Simulation summary

crystal, symmetry, theory, remark, total magnetic moment per atom [μ_B/atom]
Ba10Te8I9Cl3, P4, r2SCAN+rVV10, -, 0.00
HoScNb2C4, Imma, r²SCAN, 4f moments left out, 0.00
NaBi2, "P4/mmm, tetragonal", r2SCAN+rVV10, -, 0.00
Ca2Nb3O6I, "P-3c1, trigonal", r²SCAN, -, 0.00
CaIn7Sn, "Cmmm, orthorhombic", r²SCAN, -, 0.00
Ba2MgSi, "P4/mmm, tetragonal", r²SCAN, -, 0.00
NaInNb2Te4, "P-3m1, trigonal", r2SCAN+rVV10, -, 0.00
cesium tungstate (Cs2WO4), "Fd-3m, cubic", r²SCAN, -, 0.00
SrPd2Tl2, "I4/mmm, tetragonal", GGA-PBEsol, -, 0.00
BaInGe5, "Cmc2_1, orthorhombic", r2SCAN+rVV10, -, 0.00
BaCuAg, Pmma, GGA-PBE, -, 0.00
SnOsS, "Pmn2_1, orthorhombic", r²SCAN, -, 0.00
RbSrAu2Sb2, P-6m2, r2SCAN+rVV10, -, 0.00
sodium yttrium chloride (Na3YCl6), "R-3, rhombohedral", r2SCAN+rVV10, -, 0.00
Pb(OH)Br, Pnma, r²SCAN, -, 0.00
GeSeS, "Cc, monoclinic", HSE, -, 0.00